Computed values

HSE06 gives NpFeBaO5 (C2/c) a calculated least direct gap of 2.11 eV.
r2SCAN gives Au2F5 (P-1) an electron density of states mass of 2.7 m_e, an effective density of conduction states at 300 K of 1.1e+20 per cm³, a distance to the next conduction band of its spin of 0.48 eV, a distance to the conduction bottom of the other spin of 0.16 eV, a hole mass of 2.3 m_e and a hole density of states mass of 1.9 m_e.
r2SCAN gives Co6RhIr (P-6m2) a resistivity times mean free path along worst axis of 10.9 ×10⁻¹⁶ Ω m² and a spin polarisation of current of 28 %.
r2SCAN gives Sn9Pd2Sr3 (Immm) a states at the Fermi level per eV per atom of its element (Sr 4d) of 0.33, a states at the Fermi level per eV per atom of its element (Pd 4d) of 0.25, a states at the Fermi level per eV per atom of its element (Sn 5s) of 0.081 and a states at the Fermi level per eV per atom of its element (Sn 5p) of 0.37.
r2SCAN gives HfZr2Pt (Imm2) a states at the Fermi level of 1.01 per eV per atom.
r2SCAN predicts that AcZn3N3 (P63/m) has an electron mass (in the ab plane) of 0.29 m_e and an electron mass (along c) of 0.17 m_e.
r2SCAN predicts that MoTaCe2N6 (P21/c) has a net magnetic moment of 0.00 μB per atom.
r2SCAN gives Pt4CuS8 (R-3m) a permittivity at 633 nm (ε1) of 9.3 and a permittivity at 633 nm (ε2) of 12.
r2SCAN gives the 99Ru Mössbauer spectrum of SnRuCe (C2/m) an isomer shift against Ru metal (Ru) of -0.49 mm/s, a quadrupole coupling (Ru) of 1.78 mm/s, a field gradient Vzz (Ru) of 23.0 ×10²¹ V/m² and a field gradient's asymmetry (Ru) of 0.10.
r2SCAN predicts that AlSrGe (P-6m2) has an electrons per atom (filled shells, Al 3p) of 2.5, a band centre from the Fermi level (filled shells, Al 3p) of -3.27 eV, an electrons per atom (filled shells, Ge 4s) of 1.3, a band centre from the Fermi level (filled shells, Ge 4s) of -9.43 eV, an electrons per atom (filled shells, Ge 4p) of 3.5 and a band centre from the Fermi level (filled shells, Ge 4p) of -3.05 eV.
r²SCAN+rVV10 predicts that SnAg2SrSe3S (P1) has a formation energy of -0.82 eV per atom.
r2SCAN predicts that Zr5Si3P (P63/mcm) has a unscreened plasma energy of free electrons of 3.06 eV, a least unscreened plasma energy over polarisations of 2.63 eV, a lowest plasmon of 17.86 eV, a sunlight absorbed by an opaque piece of 47 %, a daylight through a 10 nm film of 21 % and a width of hyperbolic range of 0.00 eV.
r2SCAN gives Ga4IrZr (Cmcm) an electrons per atom (filled shells, Zr 4d) of 3.0, a band centre from the Fermi level (filled shells, Zr 4d) of -2.51 eV, an electrons per atom (filled shells, Ir 5d) of 8.1, a band centre from the Fermi level (filled shells, Ir 5d) of -3.35 eV, an electrons per atom (filled shells, Ga 4s) of 1.0 and a band centre from the Fermi level (filled shells, Ga 4s) of -6.97 eV.
r²SCAN+rVV10 gives Tl6I5Cl (C2/m) a calculated least direct gap with spin-orbit coupling of 1.91 eV.
r²SCAN shifted to the HSE06 gap predicts that CsHSO4 (P21/m) has a refractive index at 589 nm (along b) of 1.54, a refractive index at 589 nm (at 49° from a) of 1.54 and a refractive index at 589 nm (at 37° from c) of 1.60.
r²SCAN+U gives VPuKBr6 (P-31c) a formation energy of -1.73 eV per atom.
r2SCAN predicts that CaAg2Sn3 (Immm) has a states at the Fermi level of 0.39 per eV per atom.
r2SCAN predicts that Pt8Rh2Cr (C2/m) has a sizes of spin moments (with spin-orbit coupling, Cr) of 3.00 μB, a sizes of spin moments (with spin-orbit coupling, Rh) of 0.77 μB, a sizes of spin moments (with spin-orbit coupling, Pt) of 0.21 μB and a net spin moment (with spin-orbit coupling) of 0.02 μB per formula unit.
r²SCAN+U+rVV10 shifted to the HSE06 gap gives CrAgCsCl6 (C2) a calculated onset above band gap of 0.05 eV, an onset of direct absorption at 10 per μm of 2.25 eV, a direct absorption at 589 nm of 1.6 per μm and an efficiency of an ideal solar cell 0.5 μm thick by direct absorption of 21.8 %.
r²SCAN+rVV10 gives AuSrBaAs (F-43m) a volume of 29.1 Å³ per atom.
r2SCAN predicts that Hf8C4N3 (C2/m) has an electrons per atom (filled shells, Hf 5d) of 2.6, a band centre from the Fermi level (filled shells, Hf 5d) of -3.73 eV, an electrons per atom (filled shells, C 2p) of 3.4, a band centre from the Fermi level (filled shells, C 2p) of -3.66 eV, an electrons per atom (filled shells, N 2p) of 4.1 and a band centre from the Fermi level (filled shells, N 2p) of -5.07 eV.
r²SCAN+U+rVV10 gives VZrI6 (P-31m) a mean electron effective mass of 2.50 electron masses.
r2SCAN gives PuAgO3 (Pnma) a formation energy of -2.14 eV per atom.
r²SCAN+rVV10 shifted to the HSE06 gap predicts that AcTeBr (Pnma) has a refractive index at long wavelengths of 2.55, an electronic permittivity of 6.52, a refractive index at 589 nm of 2.76, a birefringence at long wavelengths of 0.074, a birefringence at 589 nm of 0.119 and an onset of direct absorption at 1 per μm of 2.56 eV.